DFT results

According to RPBE//r2SCAN+rVV10, the ligand transfer F* + SiHCl(CH3)2 → H* + SiFCl(CH3)2, which hands H to a top Si atom (originally bonded to 3 O and 1 F) on (101) surface of α-cristobalite SiO2 with 4.9 F/nm² (1.63 nm² surface cell) (remark: r2SCAN+rVV10 missed its lab check on barriers) has an activation energy from the adsorbed state of 1.79 eV, a transition state energy with respect to the separated reactants of 1.98 eV, a reverse barrier from the adsorbed products of 1.86 eV and an effective barrier including desorption, defined as the largest rise from any state to a later state of 1.98 eV.
According to HSE06-D3(BJ)//r2SCAN+rVV10 with a ωB97M-V cluster correction, the reaction Si-H* + Ta(NMe2)5 → Si-NMe2* + TaH(NMe2)4 (ligand's swap with surface hydrogen) on hydrogen-passivated Si(100)-2×1 surface with one H bonded to each dimer Si atom (1.18 nm² supercell) (remark: not checked against measurements) has an activation energy from the adsorbed state of 1.27 eV, a TS energy relative to isolated reactants of 0.34 eV, a reverse barrier from the adsorbed products of 0.47 eV and an overall barrier for reaction and desorption, taken as the largest uphill energy difference from any earlier to any later state of 1.27 eV.